Computed values

Co₇Rh (I4/mmm) by r2SCAN → formation energy -0.02 eV per atom
NpPt (Cmcm), +2% biaxial strain in the (001) plane by r2SCAN → density of states within about 0.2 eV of the Fermi level 0.899 states/eV per atom, mean Fermi velocity 3.816 10⁵ m/s, spin polarisation near the Fermi level 36.57 %, largest spin moment on one atom 3.682 μB, energy relative to the unstrained cell 4.729 meV/atom, mean in-plane stress, positive in tension 1.632 GPa